Task: estimate the DFT-HSE06 result for the (11-20) facet of MgS2Se2Zn3 (P3m1) (10.0 Å thick film).
Answer: electron affinity 3.30 eV

Q: What does DFT (LDA) give for a thin film exposing the (100) face of C2N3Rb (about 9 Å thick, with arsenic in place of the outermost nitrogen)?
A: The electron affinity is 2.36 eV.

Q: What does DFT-PBE give for the (11-20) surface of Sr2NF (R-3m) (3.8 Å film)?
A: The electron affinity is 1.72 eV.

Task: estimate the PBE0@PBE result for the (100) facet of OsSSn (Pmn21) (6.1 Å thick film) (remark: doubtful: the step to a band edge, which was taken from another method's bands, may not hold here).
Answer: electron affinity 3.95 eV

Q: What does SCAN give for the (11-20) surface of α-GeTe (R3m) (16.9 Å film)?
A: The electron affinity is 4.21 eV.
As measured, GeTe (R3m) has an electron affinity of 4.2 eV (2e+20 carriers per cm³, from Al-Al2O3-GeTe junction, tunnelling).

Q: What does DFT (LDA) give for the (001) surface of AlAs (Pa-3) (10.4 Å film)?
A: The electron affinity is 4.33 eV.
As measured, AlAs (F-43m) has an electron affinity of 3.5 eV (approximate value).

Q: What does DFT-r2SCAN give for a (001) film of HfO2 (about 10 Å thick, with S for the outermost O)?
A: The electron affinity is 4.04 eV.

Q: What does HSE06@PBE give for a sheet of Sb2Te3?
A: The electron affinity is 3.81 eV.